Crystal  Space group  Theory  Average volume per atom [Å³/atom]
rhombohedral Cl6CsInKSc  R3  DFT-LDA  29